Calculated properties

ωB97M-V//PBE0-D3(BJ) predicts that the gas-phase reaction RhCl(PF3)2 → RhCl(PF3) + PF3 (remark: not checked against measurements; unsure, as CCSD(T) disagrees; spin-orbit coupling is treated only roughly; a ground state's spin is unsure) has a ΔrH(298 K) of 184.2 kJ/mol.
r2SCAN-D4//PBE0-D3(BJ) predicts that the gas-phase reaction La(nPr)3 → LaH(nPr)2 + propene (remark: not checked against measurements; the saddle lies below the separated products) has a ΔH^‡(298 K), single step of 74.1 kJ/mol.
HSE06 (relaxed in HSE06) + transition-state theory with r2SCAN prefactors gives interstitial H in amorphous In-Ga-Zn oxide (In:Ga:Zn = 2:1:1) (mean over sites) (remark: a learned potential made the glass; not checked against measurements; only 8 of 32 sites gave a value; in r2SCAN it would probably ionise first at some sites; a larger cell would probably lower r2SCAN's barrier at most sites) a log10 of the hop rate (s⁻¹) for the lowest-barrier jump of metal-bound H to form a hydroxyl, charge state -1, 100 °C of -1.2, a log10 of the hop rate (s⁻¹) for the lowest-barrier jump of metal-bound H to form a hydroxyl, charge state -1, 250 °C of 2.9 and a log10 of the hop rate (s⁻¹) for the lowest-barrier jump of metal-bound H to form a hydroxyl, charge state -1, 400 °C of 5.2.
r2SCAN predicts that grain-boundary diffusion of Al vacancies along the Σ3 (111)[1-10] symmetric tilt boundary of CsCl-type RuAl (remark: not checked against measurements; not relaxed in its magnetic state) has an E_seg relative to the same defect in bulk RuAl (negative = bound) of -1.11 eV.
r2SCAN+rVV10 gives a vacancy of As in free-standing monolayer arsenene (buckled honeycomb) a charge state with the lowest formation energy at midgap EF of 0.00 e.
HISS + transition-state theory with a kT/h prefactor predicts that a Si dangling bond (backed by one Ge, one O and one Si) near the interface of HfO2/SiO2 on Si0.75Ge0.25(001) strained to Si (0.6 Å into the Si0.75Ge0.25 from interface 1, the upper (001) face of Si0.75Ge0.25 against SiO2, total charge 0, reaction: Si-H → bare Si + H on a nearby anion) (remark: one path at one site in one model; the same calculation in HSE06 missed its lab check) has a log10 kf (kf in s⁻¹, ZPE-corrected) at 125 °C of -32.9 and a log10 kf (kf in s⁻¹, ZPE-corrected) at 400 °C of -13.9.
HISS gives Ru incorporated on the Zr sublattice (RuZr) in monoclinic zirconium dioxide [P2_1/c, monoclinic] (spin-polarized, total moment 1 μB at charge state -3 and 0 μB at charge state -4, not the lowest-energy structure but a metastable one at charge state -4) (remark: one charge is never the lowest (negative U); it has rearranged away from the named sites; such values missed their lab check) a Franck–Condon shift dFC in charge state -3, from the geometry of charge state -4 of 0.99 eV, a Huang–Rhys factor for lattice relaxation after the charge-state change -4 → -3, evaluated in charge state -3 of 33, a ħω_eff, charge state q = -3, along the -3/-4 configuration coordinate of 24 meV, a Franck–Condon shift dFC in charge state -4, from the geometry of charge state -3 of 0.96 eV, a Huang–Rhys factor for lattice relaxation after the charge-state change -3 → -4, evaluated in charge state -4 of 29 and a ħω_eff, charge state q = -4, along the -3/-4 configuration coordinate of 26 meV.
RPBE//r2SCAN+rVV10 gives the reaction phenol → OPh* + H* (by O-H scission) on clean Mo(110) (1.12 nm² of surface per supercell) (remark: not checked against measurements) a reaction energy before product desorption, relative to the separated reactants, with the surface annealed of -1.99 eV.
rev-vdW-DF2//r2SCAN+rVV10 predicts that the reaction Hf* + 4 F* + 2 Hacac(g) → Hf vacancy + HfF2(acac)2(g) + 2 HF(g) at a top Hf atom (originally bonded to 6 F) on (100) HfF4 surface (periodic surface cell, 1.52 nm² in area) (remark: r2SCAN+rVV10 missed its lab check on which materials etch) has an overall energy of reaction per atom etched of 2.34 eV.
HSE06 on r2SCAN geometries gives an O atom (bonded to 2 In, 1 Ga and 1 Zn; 3.10 Å from the defect) at interstitial H (charge -1; as a hydroxyl; nearest metals Zn at 2.5 Å, Ga at 2.5 Å, Ga at 2.6 Å, Ga at 2.8 Å and Ga at 3.2 Å) in In-Ga-Zn oxide (amorphous, 2:3:1 metal atomic ratio) (remark: such values missed their lab check; a learned potential made the glass; metals trap two of the electrons, and in HSE06 such forms are almost never as stable as charge +1) a C_Q (e²qQ/h) of ¹⁷O of -3.47 MHz.
RPBE on r2SCAN+rVV10 geometries predicts that Ag single atom + V_S(top) + V_S(bottom), same column, in free-standing 1H-WS2 monolayer (remark: the same calculation in r2SCAN+rVV10 missed its lab check) has a binding energy at the most stable site, relative to the free atom (positive = bound) of 1.11 eV, a penetration transition-state energy vs. free atom of 4.44 eV, an energy at the most stable site relative to an adatom on the pristine sheet of -1.08 eV and a ΔETS for passing through the sheet (ref. adatom on pristine sheet) of 4.47 eV.
r2SCAN-D4/SMD//B3LYP-D4 predicts that the aqueous cleavage of the Al-As bond of AlCl2(H2O)-AsH2 (a cluster model of AlAs) by acid hydrolysis with H3O⁺ (3 further explicit waters, etchant at 1 mol/L, hydrolysis) (remark: this method missed its lab check; the metal has fewer neighbors than in many solids, so may react far more easily than its film; the metal may hold too few waters; ωB97M-V's barriers on metals are below measured ones) has a Gibbs energy of activation at 25 °C taken as the largest increase from the reactants or any preceding minimum of 26.6 kJ/mol and a log₁₀(k_TST/s⁻¹) per bond (25 °C, [etchant] = 1 M) of 8.1.